DFT results

At the r2SCAN + T-matrix and Boltzmann transport level, P at the Al position (P_Al) in wurtzite AlN (neutral defect, directionally averaged) (remark: this method missed its lab check) shows a threshold defect concentration (lowering the lattice thermal conductivity at 300 K by 10%) of 3.5e+18 cm⁻³ and a threshold defect concentration (lowering the lattice thermal conductivity at 300 K by 50%) of 5.9e+19 cm⁻³.
At the HSE06 (partly with r2SCAN force constants) + T-matrix and Boltzmann transport level, F at the P position (F_P) in zinc-blende InP (space group F-43m, cubic) (uncharged defect, fluorine relaxed away from the ideal site, effectively an interstitial with an adjacent vacancy) (remark: the same calculation in r2SCAN missed its lab check; rough, as an atom is too loosely held to be harmonic) shows a threshold defect concentration (lowering the lattice thermal conductivity at 300 K by 10%) of 6.3e+17 cm⁻³ and a threshold defect concentration (lowering the lattice thermal conductivity at 300 K by 50%) of 1.2e+19 cm⁻³.
At the HSE06 (partly with r2SCAN force constants) + T-matrix and Boltzmann transport level, F at the C position (F_C) in 4H-SiC (space group P6_3mc, hexagonal) (4H structure, off-center F_C(h) with charge +1, phonon scattering by carriers excluded, direction-averaged) (remark: the same calculation in r2SCAN missed its lab check on dopants that give free carriers; the defect's scattering is probably a little low; from a small supercell, whose images affect the defect strongly) shows a threshold defect concentration (lowering the lattice thermal conductivity at 300 K by 10%) of 1.8e+18 cm⁻³ and a threshold defect concentration (lowering the lattice thermal conductivity at 300 K by 50%) of 3.8e+19 cm⁻³.
According to r2SCAN + T-matrix and Boltzmann transport, an interstitial N atom (N_i) in cubic BAs (space group F-43m, cubic) (charge state -1, free-carrier scattering neglected) (remark: this method missed its lab check on dopants that give free carriers; rough, as an atom is too loosely held to be harmonic) has a threshold defect concentration (lowering the lattice thermal conductivity at 300 K by 10%) of 8.5e+17 cm⁻³ and a threshold defect concentration (lowering the lattice thermal conductivity at 300 K by 50%) of 9.2e+18 cm⁻³.
According to PBEsol (partly with r2SCAN force constants) + T-matrix and Boltzmann transport, Ge at the Al position (Ge_Al) in zinc-blende AlP (space group F-43m, cubic) (charge state +1, free-carrier scattering neglected) (remark: the same calculation in r2SCAN missed its lab check on dopants that give free carriers; the defect's scattering is probably a little low) has a threshold defect concentration (lowering the lattice thermal conductivity at 300 K by 10%) of 1.6e+19 cm⁻³ and a threshold defect concentration (lowering the lattice thermal conductivity at 300 K by 50%) of 2.4e+20 cm⁻³.
According to r2SCAN + T-matrix and Boltzmann transport, Ca at the Ga position (Ca_Ga) in ZnInGaO4 (space group R3m, rhombohedral) (ordered structure, charge state -1, phonon-carrier scattering neglected, directionally averaged) (remark: this method missed its lab check on dopants that give free carriers; the defect's scattering is probably a little low; the real, disordered material conducts heat much less well) has a threshold defect concentration (lowering the lattice thermal conductivity at 300 K by 10%) of 9e+19 cm⁻³.
According to r2SCAN + T-matrix and Boltzmann transport, Sn at the Mg position (Sn_Mg) in MgO (space group Fm-3m, cubic) (charge state +2, free-carrier scattering neglected) (remark: this method missed its lab check on dopants that give free carriers; the defect's scattering is probably a little low) has a threshold defect concentration (lowering the lattice thermal conductivity at 300 K by 10%) of 2.2e+19 cm⁻³ and a threshold defect concentration (lowering the lattice thermal conductivity at 300 K by 50%) of 3.3e+20 cm⁻³.
According to r2SCAN + T-matrix and Boltzmann transport, Si on Sn's site in rutile SnO2 (space group P42/mnm) (neutral, averaged over directions) (remark: this method missed its lab check) has a threshold defect concentration (lowering the lattice thermal conductivity at 300 K by 10%) of 4.4e+19 cm⁻³ and a threshold defect concentration (lowering the lattice thermal conductivity at 300 K by 50%) of 6.5e+20 cm⁻³.
According to HSE06 (partly with r2SCAN force constants) + T-matrix and Boltzmann transport, F at the O position (F_O) in alpha-Ga2O3 (space group R-3c, rhombohedral) (defects of charge +1, no scattering by free electrons or holes, mean over crystal directions) (remark: the same calculation in r2SCAN missed its lab check on dopants that give free carriers; the defect's scattering is probably a little low) has a threshold defect concentration (lowering the lattice thermal conductivity at 300 K by 10%) of 3.8e+20 cm⁻³.
According to r2SCAN + T-matrix and Boltzmann transport, Sn at the In position (Sn_In) in zinc-blende InAs (charge state +1, free-carrier scattering neglected) (remark: this method missed its lab check on dopants that give free carriers; the defect's scattering is probably a little low; the host's gap nearly or wholly closes in this functional) has a threshold defect concentration (lowering the lattice thermal conductivity at 300 K by 10%) of 1.2e+20 cm⁻³.
At the PBEsol (partly with r2SCAN force constants) + T-matrix and Boltzmann transport level, Ge at the Al position (Ge_Al) in B3 AlAs (charge state +1, free-carrier scattering neglected) (remark: the same calculation in r2SCAN missed its lab check on dopants that give free carriers; the defect's scattering is probably a little low) shows a threshold defect concentration (lowering the lattice thermal conductivity at 300 K by 10%) of 2.1e+19 cm⁻³ and a threshold defect concentration (lowering the lattice thermal conductivity at 300 K by 50%) of 2.8e+20 cm⁻³.
According to r2SCAN + T-matrix and Boltzmann transport, a substitutional W impurity (W_Si) in diamond cubic Si (space group Fd-3m, cubic) (charge state 0, 2 unpaired spins) (remark: this method missed its lab check; leaves out scattering by the defect's spin or reorientation) has a threshold defect concentration (lowering the lattice thermal conductivity at 300 K by 10%) of 1.6e+18 cm⁻³ and a threshold defect concentration (lowering the lattice thermal conductivity at 300 K by 50%) of 3.8e+19 cm⁻³.